Calculated properties

When a pair of substitutional Cl and P atoms on the Cu sublattice of Cu (No. 225) (108-atom host supercell) is calculated with r2SCAN (remark: this method missed its lab check on indium's pairs in Cu and Ag; the two sharing one site, which wasn't tried, may be lower), the E_b of the most stable configuration found (E_b > 0 for attraction) is 0.219 eV. When one Au atom adsorbed on 6% biaxially tensile-strained free-standing pristine monolayer 1H-WSe₂ is calculated with r2SCAN+rVV10 (remark: this method missed its lab check), the adsorption energy at the most stable site, relative to the isolated atom (positive = bound) is 1.00 eV, the saddle-point energy for passing through, measured from the free-atom limit is 0.18 eV, the ΔE at the most stable site vs. bulk Au is 2.82 eV and the energy of the penetration transition state referenced to bulk Au is 3.99 eV. When one Cu atom on a perfect, vacancy-free 1H-MoS₂ ML sheet (freestanding) is calculated with r2SCAN+rVV10 (remark: this method missed its lab check), the adsorption energy at the most stable site, relative to the isolated atom (positive = bound) is 1.78 eV, the saddle-point energy for passing through, measured from the free-atom limit is 2.28 eV, the ΔE at the most stable site vs. bulk Cu is 2.36 eV and the energy of the penetration transition state referenced to bulk Cu is 6.41 eV. We ran RPBE on r2SCAN+rVV10 geometries on Ta single atom on defective free-standing 1H-MoS₂ monolayer with a seven-atom vacancy (1 Mo + its 6 S neighbours) (remark: the same calculation in r2SCAN+rVV10 missed its lab check; the empty opening is metastable) and found that its adsorption energy at the most stable site, relative to the isolated atom (positive = bound) is 9.30 eV, its saddle-point energy for passing through, measured from the free-atom limit is -8.28 eV, its energy change from an adatom on the pristine sheet to the most stable site is -6.99 eV and its transition-state energy for passing through the sheet, relative to an adatom on the pristine sheet is -5.97 eV. We ran RPBE on r2SCAN+rVV10 geometries on one palladium atom on a free-standing graphene sheet with a single carbon vacancy (remark: the same calculation in r2SCAN+rVV10 missed its lab check) and found that its adsorption energy at the most stable site, relative to the isolated atom (positive = bound) is 4.48 eV, its saddle-point energy for passing through, measured from the free-atom limit is -1.09 eV, its energy change from an adatom on the pristine sheet to the most stable site is -3.82 eV and its transition-state energy for passing through the sheet, relative to an adatom on the pristine sheet is -0.43 eV. When a single Bi adatom on suspended graphene containing a divacancy with its 4 edge atoms alternately replaced by N and O is calculated with HSE06+rVV10 on r2SCAN+rVV10 geometries (remark: the same calculation in r2SCAN+rVV10 missed its lab check; may not be converged), the adsorption energy at the most stable site, relative to the isolated atom (positive = bound) is 0.38 eV and the energy change from an adatom on the pristine sheet to the most stable site is -0.18 eV. When one Mg atom on a free-standing GaS monolayer missing one S atom from its upper face is calculated with RPBE on r2SCAN+rVV10 geometries (remark: the same calculation in r2SCAN+rVV10 missed its lab check; a lower state that displaces an atom of the sheet isn't counted), the adsorption energy at the most stable site, relative to the isolated atom (positive = bound) is 0.26 eV and the energy change from an adatom on the pristine sheet to the most stable site is -0.31 eV. When one Cu atom adsorbed on 2% biaxially tensile-strained free-standing pristine monolayer 1H-WSe₂ is calculated with r2SCAN+rVV10 (remark: this method missed its lab check), the adsorption energy at the most stable site, relative to the isolated atom (positive = bound) is 1.37 eV, the saddle-point energy for passing through, measured from the free-atom limit is 0.09 eV, the ΔE at the most stable site vs. bulk Cu is 2.77 eV and the energy of the penetration transition state referenced to bulk Cu is 4.23 eV.